First-principles data

CsK2Cl3 (C2/m) by LDA => effective mass of electrons 0.40 mₑ
YGaAl₂O₆ (R32) by PBE (remark: doubtful) => hole effective mass (harmonic mean over directions) 0.814 mₑ
NiSi2 (Fm-3m), neutral Ni-on-Si antisite, 24-atom cell by PBE => average outward displacement of the defect's nearest neighbors 0.099 angstrom, largest displacement magnitude among host-lattice atoms 0.118 angstrom
3R-NbS₂, two-dimensional structure, 2-layer-thick film by MS2 => DOS near E_F (about ±0.2 eV) 0.845 states/eV per atom
ordered SnS₁.₅Se₀.₅ (C2/m), two-dimensional structure, 1 layer thick by r²SCAN+D3(BJ) => energy of cleavage 0.28 J/m²
TaMoSe3Te (P3m1), Sb substituting for Te, 1 in 4 by PBE => DOS near E_F (about ±0.4 eV) 0.402 states/eV per atom
Ga7PAs4Sb2 (Cm), neutral As-on-Ga antisite (site 5 of 7), 42-atom cell, from the pure elements by r2SCAN => formation enthalpy 2.29 eV
HfPtSi (Pnma), neutral point defect V_Pt, 24-atom host supercell by WC => calculated E_gap (HOMO-LUMO) 0.000 eV